Compound, System, Theory, Remark, Equilibrium trap charge state with EF at Ev of Si [e], Defect charge state with the Fermi level at the Si conduction band edge [e]
SiO₂ on a Si(001) substrate, "Si dangling bond (backed by three Si, a model of the Pb1 centre) with added O near the interface, 0.7 Å into the Si from interface 2", HISS, one site in one model; shallow levels aren't counted; a lower structure may be missing; the passivant also bonds to other atoms; the defect moves or rebonds away from this site; a nearby site is lower, 1, 0.00